DFT results

1. amorphous In-Ga-Zn-O (In:Ga:Zn = 3:1:2), Ga atom (bonded to 4 O; 2.35 Å from the defect) at interstitial H (charge -1; as a hydroxyl; nearest metals Ga at 2.4 Å, In at 2.6 Å, In at 2.7 Å, Zn at 3.3 Å and In at 3.6 Å): r²SCAN (remark: not checked against measurements; a learned potential made the glass; it may ionize in a larger cell; metals trap two of the electrons, and in HSE06 such forms are almost never as stable as charge +1; without the cell's charged background, about 0.2 eV higher per unit of positive charge; with the core hole its sign may differ) ΔEB(Ga 1s, initial state) with respect to the pristine-film Ga average 0.14 eV, Ga 1s binding energy shift in the initial-state approximation, relative to the same atom without the defect 0.21 eV
2. HCOOH* → HCOO* + H* on EtCp-precovered Ru(0001) (1.9 EtCp/nm²), 1.59 nm² cell: rev-vdW-DF2 oxygen-hydrogen distance in the activated complex (bond being broken) 1.33 Å, magnitude of the imaginary frequency at the transition state in the rigid-slab approximation 1046 cm-1, net QTAIM charge on the adsorbate in the transition state -0.42 e, ZPE difference between transition state and initial state -0.16 eV